Simulation summary

crystal  case  theory  remark  formation energy at the VBM for charge state +3 [eV]  formation energy at the VBM for charge state +2 [eV]  formation energy at the VBM for charge state +1 [eV]  midgap formation energy [eV]
rhombohedral Sb$_{2}$Te$_{3}$  B interstitial defect, dopant-favourable growth limit, μ_B − μ_B(elemental) = 0 eV  r2SCAN+rVV10 with HSE06 band edges  an unsure finite-size correction; a lower state may be missing; not checked against measurements  1.86  1.98  2.03  2.24